With r2SCAN+rVV10, we obtain for Cs2KAu3Bi2 (R3m) a shear modulus of elasticity of 8.4 GPa and a modulus of elasticity of 21.9 GPa.

With r²SCAN, we obtain for orthorhombic Li2Y3CuSn3 (Amm2) a shear modulus of elasticity of 43.7 GPa and a modulus of elasticity of 106 GPa.

With r2SCAN+rVV10, we obtain for rhombohedral TlWF6 (R-3) a shear modulus of elasticity of 11 GPa and a modulus of elasticity of 29 GPa.

With GGA-PBE, we obtain for rhombohedral Ce2Co3Be (R-3m) a shear modulus of elasticity of 37.1 GPa and a modulus of elasticity of 101 GPa.

Calculations on Li4LuAs2 (R-3m) with r2SCAN+rVV10 yield a shear modulus of elasticity of 48.5 GPa and a modulus of elasticity of 112 GPa.

With r²SCAN, we obtain for RhPdBi4 (P4/mmm) a shear modulus of elasticity of 19 GPa and a modulus of elasticity of 52 GPa.

With r²SCAN, we obtain for hexagonal HfCoGa (P-62m) (no spin) a shear modulus of elasticity of 71 GPa and a modulus of elasticity of 186 GPa.

With r2SCAN+rVV10, we obtain for cubic molybdic oxide (no spin) a shear modulus of elasticity of 124 GPa and a modulus of elasticity of 317 GPa.